Calculations on NiRuSc2 [P4/mmm, No. 123] with HSE06 hybrid DFT yield a formation energy of -0.71 eV per atom.
Calculations on AlN2Sc [Amm2, No. 38] with GGA-PBEsol yield a formation energy of -1.58 eV per atom.
Calculations on Mg3O4Zn [P4/mmm, No. 123] with GGA-PBEsol yield a formation energy of -2.43 eV per atom.
With HSE06 hybrid DFT, we obtain for As5B2Ga3 [Imm2, No. 44] a formation energy of -0.19 eV per atom.
With r2SCAN meta-GGA, we obtain for Al2BaO6Zr [P-3m1, No. 164] a formation energy of -3.14 eV per atom.
Calculations on In2AlNAs2 [P3m1] with GGA-PBEsol yield a formation energy of -0.05 eV per atom.
With HSE06 hybrid DFT, we obtain for Cu2YZn3 [P6/mmm, No. 191] a formation energy of -0.33 eV per atom.
Calculations on CdGe2MgP4 [I-4, No. 82] with PET-OMAD-S (machine-learned potential) yield a formation energy of -0.20 eV per atom.
Calculations on SrIn4Bi2 [C2/m] with AM05 (remark: doubtful: it includes the strain energy of another functional's geometry) yield a formation energy of -0.22 eV per atom.
With MS2, we obtain for AsInLi [P-3m1, No. 164] (remark: doubtful: it includes the strain energy of another functional's geometry) a formation energy of -0.44 eV per atom.
With optPBE-vdW, we obtain for Cu4HfMg [F-43m, No. 216] a formation energy of -0.14 eV per atom.
With HSE06 hybrid DFT, we obtain for In7Sn2 [P-31m] a formation energy of 0.03 eV per atom.
Calculations on K2Pt3Te4 [Fmmm] with GGA-PBEsol yield a formation energy of -0.53 eV per atom.
Calculations on Al2AsIn2PSb2 [Fmm2, No. 42] with GGA-PBEsol yield a formation energy of -0.18 eV per atom.
With rVV10, we obtain for Na2AcYTe3S [Pm] (remark: doubtful: it includes the strain energy of another functional's geometry) a formation energy of -1.45 eV per atom.
Calculations on Hg6S2SeTe3 [P1, No. 1] with DFT-LDA yield a formation energy of -0.21 eV per atom.
With r²SCAN+rVV10, we obtain for BiInSb2Te6 [Cm, No. 8] (remark: doubtful: it includes the strain energy of another functional's geometry) a formation energy of -0.23 eV per atom.
With PET-OMAD-S (machine-learned potential), we obtain for AgIn2LaMg3 [P-4m2, No. 115] a formation energy of -0.24 eV per atom.
Calculations on AgIn3IrTi3 [P-6, No. 174] with r2SCAN meta-GGA yield a formation energy of -0.38 eV per atom.
With r2SCAN meta-GGA, we obtain for CoNiZnSn [F-43m] (remark: doubtful) a formation energy of -0.07 eV per atom.
Calculations on SnPb5C4Ge2 [P1] with PET-MAD-S 1.6 (machine-learned potential) yield a formation energy of 1.02 eV per atom.
Calculations on Fe7Ga [I4/mmm, No. 139] with GGA-PBEsol yield a formation energy of -0.05 eV per atom.
Calculations on Ru2Si3 [P-3m1, No. 164] with r2SCAN meta-GGA yield a formation energy of -0.39 eV per atom.
Calculations on Al2CuGaLa [I4mm, No. 107] with PBEsol+D3(BJ) yield a formation energy of -0.54 eV per atom.
Calculations on PbFCl-type FLaSe [P4/nmm, No. 129] with r2SCAN meta-GGA yield a formation energy of -3.36 eV per atom.
With GGA-PBEsol, we obtain for LuAlCO [P63mc] a formation energy of -1.73 eV per atom.
Calculations on Ba3MgO4 [Pm-3m, No. 221] with r2SCAN meta-GGA yield a formation energy of -2.46 eV per atom.
Calculations on Mo2NbReSe8 [Pmm2, No. 25] with GGA-PBEsol (remark: doubtful: it includes the strain energy of another functional's geometry) yield a formation energy of -0.59 eV per atom.
Calculations on AsInO8SbY [I-4m2, No. 119] with GGA-PBEsol yield a formation energy of -1.85 eV per atom.
With RPA@r²SCAN, we obtain for LaAlCN2O2 [P3m1] a formation energy of -1.59 eV per atom.
With optB86b-vdW, we obtain for TaNb [P21/m] a formation energy of -0.01 eV per atom.
Calculations on CaTe5Zn4 [I-4m2, No. 119] with GGA-PBEsol yield a formation energy of -0.55 eV per atom.